- third transition state in the aqueous cleavage of the Si-N bond of Si(OSiH3)3-NHSiH3 (a cluster model of silicon oxynitride) by HF2⁻ with NH4⁺, 3 further explicit waters, etchant at 1 mol/L, its parts already together, associative path; at this point: Si-N breaks: B3LYP-D4/C-PCM Si-N distance (bond to the leaving group) 2.528 Å, magnitude of the imaginary frequency 152 cm-1
- fourth transition state in the aqueous cleavage of the Si-N bond of SiF2-NH in the ring SiF2NH(SiH2NH)3 (a cluster model of silicon nitride) by HF, 3 further explicit waters, etchant at 1 mol/L, associative path; at this point: 3 H transfers: B3LYP-D4/C-PCM Si-N distance (bond to the leaving group) 1.842 Å, magnitude of the imaginary frequency 732 cm-1
- first transition state in the aqueous cleavage of the Si-N bond of Si(OSiH3)(NH2)2-NHSiH3 (a cluster model of silicon oxynitride) by F⁻ with NH4⁺, 3 further explicit waters, etchant at 1 mol/L, its parts already together, associative path; at this point: Si-F forms: B3LYP-D4/C-PCM Si-N distance (bond to the leaving group) 1.719 Å, magnitude of the imaginary frequency 100 cm-1, Si-F distance (forming bond) 2.435 Å, angle between the forming bond and the bond to the leaving group 79 degrees
- the fourth intermediate in the aqueous cleavage of the Si-N bond of SiF3-NHSi(NH2)3 (a cluster model of silicon nitride) by HF with H3O⁺, 3 further explicit waters, etchant at 1 mol/L, its parts already together, associative path; at this point: adduct: B3LYP-D4/C-PCM Si-N distance (bond to the leaving group) 2.009 Å, Si-O distance (new bond) 1.776 Å, angle between the new bond and the bond to the leaving group 89 degrees
- fifth intermediate in the aqueous cleavage of the Si-N bond of Si(NH2)2(OH)-N(SiH3)2 (a cluster model of silicon nitride) by HF with H3PO4, 3 further explicit waters, etchant at 1 mol/L, its parts already together, associative path; at this point: adduct: B3LYP-D4/C-PCM Si-N distance (bond to the leaving group) 1.801 Å, Si-F distance (new bond) 1.697 Å, angle between the new bond and the bond to the leaving group 93 degrees
- TS1 of Si(OH)3-NHSi(NH2)3 + H2O (silicon nitride cluster model, Si–N cleavage, H3PO4-assisted, aq.), 3 further explicit waters, etchant at 1 mol/L, associative path; at this point: Si-O forms: B3LYP-D4/C-PCM Si-N distance (bond to the leaving group) 1.726 Å, magnitude of the imaginary frequency 122 cm-1, Si-O distance (forming bond) 2.307 Å, angle between the forming bond and the bond to the leaving group 80 degrees
- fourth transition state in the aqueous cleavage of the Si-N bond of SiF3-NHBH2 (a cluster model of SiBN) by water (helped by H3PO4), 3 further explicit waters, etchant at 1 mol/L, associative path; at this point: Si-N breaks: B3LYP-D4/C-PCM Si-N distance (bond to the leaving group) 2.357 Å, magnitude of the imaginary frequency 180 cm-1
- second intermediate minimum on the reaction profile for Si–N scission by H2PO4⁻ in the water-solvated silicon nitride model cluster Si(NH2)(OH)2-N(SiH3)2, 3 further explicit waters, etchant at 1 mol/L, associative path; at this point: adduct: B3LYP-D4/C-PCM Si-N distance (bond to the leaving group) 2.025 Å
- second TS in aqueous-phase acid hydrolysis of the Si-N linkage of the Si(OH)3-NHSiH3 silicon nitride cluster by H3O⁺, 4 further explicit waters, etchant at 1 mol/L, associative path; at this point: H transfer: B3LYP-D4/C-PCM Si-N distance (bond to the leaving group) 1.964 Å, magnitude of the imaginary frequency 432 cm-1
- the first intermediate in the aqueous cleavage of the Si-N bond of Si(NH2)F2-NHSiH3 (a cluster model of silicon nitride) by H2PO4⁻, 3 further explicit waters, etchant at 1 mol/L, associative path; at this point: adduct: B3LYP-D4/C-PCM Si-N distance (bond to the leaving group) 1.712 Å, Si-O distance (new bond) 1.676 Å, angle between the new bond and the bond to the leaving group 124 degrees
- third intermediate in the aqueous cleavage of the Si-N bond of Si(NH2)2(OH)-NHSiH3 (a cluster model of silicon nitride) by water, 1 further explicit water, in pure water, associative path; at this point: adduct: B3LYP-D4/C-PCM Si-N distance (bond to the leaving group) 2.055 Å
- the first intermediate in the aqueous cleavage of the Si-N bond of SiF3-NHSi(NH2)3 (a cluster model of silicon nitride) by HF, 3 further explicit waters, etchant at 1 mol/L, associative path; at this point: adduct: B3LYP-D4/C-PCM Si-N distance (bond to the leaving group) 1.720 Å
- the first intermediate in the aqueous cleavage of the Si-N bond of Si(CH2SiH3)(OH)2-NHSiH3 (a cluster model of SiCN) by F⁻ with NH4⁺, 3 further explicit waters, etchant at 1 mol/L, its parts already together, associative path; at this point: adduct: B3LYP-D4/C-PCM Si-N distance (bond to the leaving group) 1.742 Å, Si-F distance (new bond) 1.870 Å, angle between the new bond and the bond to the leaving group 85 degrees
- fifth transition state in the aqueous cleavage of the Si-N bond of Si(NH2)3-NHSi(OH)3 (a cluster model of silicon nitride) by HF with H3O⁺, 3 further explicit waters, etchant at 1 mol/L, its parts already together, associative path; at this point: H transfer: B3LYP-D4/C-PCM Si-N distance (bond to the leaving group) 1.893 Å, magnitude of the imaginary frequency 418 cm-1
- second transition state for cleavage of the Si-N bond in the silicon nitride cluster model Si(NH2)3-NH2 by aqueous OH⁻, no further explicit waters, etchant at 1 mol/L, associative path; at this point: Si-N breaks and H transfer: B3LYP-D4/C-PCM Si-N distance (bond to the leaving group) 2.488 Å, magnitude of the imaginary frequency 239 cm-1
- the third intermediate in the aqueous cleavage of the Si-N bond of Si(NHSiH3)2(NH2)-NHSiH3 (a cluster model of silicon nitride) by water (helped by NH3), 3 further explicit waters, etchant at 1 mol/L, associative path; at this point: adduct: B3LYP-D4/C-PCM Si-N distance (bond to the leaving group) 2.002 Å, Si-O distance (new bond) 1.642 Å, angle between the new bond and the bond to the leaving group 87 degrees